Calculated properties

At the DFT-LDA level, orthorhombic Ag₂Te₂O₇ [Imma] shows a density of states within about 0.4 eV of the Fermi level of 0.328 states/eV per atom.

According to HSE06 hybrid DFT, Ag3Al [C2/c] (remark: doubtful: it includes the strain energy of another functional's geometry) has a formation energy of -0.05 eV per atom.

According to HISS, the (110) cubic Sr₂PdAg surface [Fm3̄m] (d_slab = 13.2 Å) (remark: doubtful: it includes the strain energy of another functional's geometry) has a surface energy of 0.49 J/m².

According to r2SCAN meta-GGA, tetragonal CoNi₄Cu [P4/mmm] has a lowest optical phonon at the zone centre (negative if imaginary) of 109.1 cm⁻¹.

According to rev-vdW-DF2, tetragonal HfNi₆Sn [P4/mmm] (remark: doubtful: the average over energy may be far from the value at the Fermi level itself, and can even change the other way) has a density of states within about 0.4 eV of the Fermi level of 0.572 states/eV per atom.

At the MACE-MPA-0 (machine-learned potential) level, monoclinic PdNi₅Te₃Se₅ [Cm] shows a transverse speed of sound in a polycrystal of 1.861 km/s and an elastic Debye temperature of 230.4 K.

At the MS-B86bl level, Ta-site Zr (ZrTa) (site 1 of 3) in trigonal TaMoC₂ [P3] (substituted fraction x = 1/9) (remark: doubtful: it includes the strain energy of another functional's geometry) shows a substitution energy of 0.53 eV.

At the SCAN+rVV10 level, the (010) surface of BeCdSe2 [Pmc21] (20.9 Å film) shows an electron affinity of 3.60 eV.

At the r2SCAN meta-GGA level, the (100) monoclinic Au₆Ag₂Zn₃ surface [C2/m] (d_slab = 9.2 Å) shows a mean distance to the nearest neighbour of 2.677 Å, a distance between the film's outermost nuclei of 8.172 Å and a shortest distance between two atoms of 2.559 Å.

At the r²SCAN+D3(BJ) level, trigonal Mo₃VS₃Se₅ [P3m1] shows a lattice constant a of 3.256 Å and a lattice constant c of 25.29 Å.

According to r2SCAN meta-GGA, tetragonal WPt₆Cu [P4/mmm] has a lattice constant a of 3.934 Å and a lattice constant c of 7.671 Å.

According to DFT (PBEsol), the (100) tetragonal Fe₃Al₄ surface [I4/mmm] (d_slab = 5.9 Å) has a density of states within about 0.2 eV of the Fermi level of 0.834 states/eV per atom, a spin polarisation near the Fermi level of -20.07 % and a largest spin moment on one atom of 2.472 μB.